Sc4CSe3 [Cmmm]; rev-vdW-DF2; density of states within about 0.4 eV of the Fermi level: 0.373 states/eV per atom
PtPd8 [I4/mmm], neutral O interstitial, 27-atom cell; DFT (PBEsol); density of states within about 0.4 eV of the Fermi level: 1.493 states/eV per atom
YB6 [Pm-3m], bromine at the boron position, 1 in 24; SG4; density of states within about 0.4 eV of the Fermi level: 0.124 states/eV per atom
Ta3W [P4/mmm], neutral vacancy on the tantalum sublattice (next to 4 Ta and 4 W), 32-atom cell; DFT (PBEsol) (remark: doubtful: the average over energy may be far from the value at the Fermi level itself, and can even change the other way); density of states within about 0.4 eV of the Fermi level: 1.003 states/eV per atom
LaNiAl [P2_1/c]; optPBE-vdW; density of states within about 0.4 eV of the Fermi level: 0.707 states/eV per atom
WC-type TaN, hydrogen at the nitrogen position, 1 in 18; TM; density of states within about 0.4 eV of the Fermi level: 0.217 states/eV per atom
Y10In3Te3 [P-62m], neutral antisite tellurium on the yttrium sublattice (next to 3 In, 2 Te and 10 Y), 32-atom cell; HSE12s; density of states within about 0.4 eV of the Fermi level: 0.679 states/eV per atom
Ca3Cu3Zn8 [C2/m], neutral vacancy on the copper sublattice (4-fold site), 28-atom cell; optB88-vdW; density of states within about 0.4 eV of the Fermi level: 0.408 states/eV per atom
FePt2Ni [P4/mmm], gold at the nickel position, 1 in 8; DFT (PBEsol); density of states within about 0.4 eV of the Fermi level: 0.967 states/eV per atom; spin polarisation near the Fermi level: -52.83 %; net spin moment of the cell: 36.82 μB; largest spin moment on one atom: 3.195 μB
TaW3S4Se4 [Pm], niobium at the tungsten position (site 3 of 3), 1 in 6; optB88-vdW; density of states within about 0.4 eV of the Fermi level: 0.422 states/eV per atom
Sc5PtAu4 [P4/mmm], magnesium at the scandium position (site 2 of 3), 1 in 20; DFT (r2SCAN); density of states within about 0.4 eV of the Fermi level: 0.669 states/eV per atom
Y3Sc3C2 [C2]; r2SCAN-L; density of states within about 0.4 eV of the Fermi level: 1.034 states/eV per atom
La6BiSb3Te2 [P-1], neutral vacancy on the tellurium sublattice, 36-atom cell; DFT (LDA); density of states within about 0.4 eV of the Fermi level: 0.431 states/eV per atom
Pt2PdZn4 [I4/mmm]; vdW-DF-cx; density of states within about 0.4 eV of the Fermi level: 0.280 states/eV per atom
SrCuMnTe3 [P2_1/m]; DFT (r2SCAN); density of states within about 0.4 eV of the Fermi level: 0.411 states/eV per atom; spin polarisation near the Fermi level: 78.39 %; largest spin moment on one atom: 4.039 μB
Ca2Ni3GaGe4 [P-4m2], neutral vacancy on the nickel sublattice (4-fold site), 30-atom cell; DFT (LDA); density of states within about 0.4 eV of the Fermi level: 0.441 states/eV per atom